First-principles data

| crystal | symmetry | system | functional | remark | result |
|---|---|---|---|---|---|
| orthorhombic AgCu₄Al₃ | Pmma | - | OFR2 | - | density of states within about 0.4 eV of the Fermi energy 0.238 states/eV per atom |
| tetragonal CaNiAsN | P4/nmm | (100) facet, 5.5-Å-thick slab | HSE06 | doubtful: it includes the strain energy of another functional's geometry | surface energy per unit area 1.09 J/m2 |
| LaPt2AlSi | P4/nmm | - | r2SCAN | - | unit-cell parameter a 4.293 Å; unit cell dimension c 10.23 Å |
| monoclinic Ga₂Al₂AsSb₃ | Pm | substitutional S on the As site (S_As) (next to 1 Al and 3 Ga), sublattice concentration 1/4 | HSE06 | doubtful: it includes the strain energy of another functional's geometry | energy of substitution 0.61 eV |
| monoclinic V₂Al₃ | C2/m | neutral vanadium vacancy defect (Va_V), 30-site supercell | LDA | - | density of states within about 0.4 eV of the Fermi energy 0.609 states/eV per atom |
| tetragonal Y₂Pt₃AgGe₄ | P4̄m2 | neutral Pt vacancy defect (Vac_Pt) (4-fold site), 30-atom simulation cell, with respect to the elemental phases | SevenNet-l3i5 (machine-learned potential) | - | defect formation enthalpy ΔH_f 1.79 eV |
| rhombohedral Mg₃Y₂Cu | R3̄m | substitutional Ca on the Y site (Ca_Y), sublattice concentration 1/8 | HSE06 | - | density of states within about 0.4 eV of the Fermi energy 0.653 states/eV per atom |
| Ca3Pt4Si2 | C2/m | - | HSE06 | - | density of states within about 0.4 eV of the Fermi energy 0.388 states/eV per atom |